Simulation summary

TiSiC₂ in P6₃mc
functional: GGA-PBE
remark: doubtful
hole mass (harmonic mean over directions): 1.617 m_e